{"formula": "orthorhombic Ba2FeO3", "sg": "Immm, No. 71", "xc": "LDA", "density of states within about 0.4 eV of the Fermi level [states/eV per atom]": 0.566, "spin polarisation near the Fermi level [%]": -74.68, "largest spin moment on one atom [μB]": 2.680}